According to DFT (PBEsol), orthorhombic Li₂GeTe₃ (Imm2) (remark: without LO-TO splitting) has a highest Γ-point phonon frequency of 340 1/cm. According to PBEsol+D3(BJ), orthorhombic F (Cmce) (remark: doubtful: it relaxed to a cell whose proportions differ from the given one's by over 8%; without LO-TO splitting) has a highest Γ-point phonon frequency of 934 1/cm.